Calculated properties

Within r2SCAN+U, MgFeO(BO<sub>3</sub>) (space group Pnma, #62) (remark: without LO-TO splitting) is found to have a top zone-centre optical mode of 1416 1/cm.

Mg<sub>2</sub>AsPO<sub>7</sub> (space group Cm, #8) was studied in DFT (r2SCAN) (remark: has imaginary modes; without LO-TO splitting), where its top zone-centre optical mode equals 1094 1/cm.